Computed values

| Compound | Space group | System | Functional | Remark | Hole eff. mass (directional harmonic avg.) [mₑ] |
|---|---|---|---|---|---|
| Sr2TiZrO6 | P4/mmm | lattice fixed to that of Sr2HfZrO6 | GGA-PBEsol | doubtful | 1.488 |
| NaLiC2 | Imm2 | - | r2SCAN+D3(BJ) | - | 2.071 |
| Ba3Hf2TiO9 | P-3m1 | - | GGA-PBE | - | 1.168 |
| MgPbZnS3 | P3m1 | - | GGA-PBEsol | - | 0.381 |